DFT results

r2SCAN gives intermetallic Be2Ru [P6_3/mmc, #194] a density of states within about 0.4 eV of the Fermi level of 0.602 states/eV per atom.

LDA gives AlB2-type VB2 a density of states within about 0.4 eV of the Fermi level of 0.404 states/eV per atom.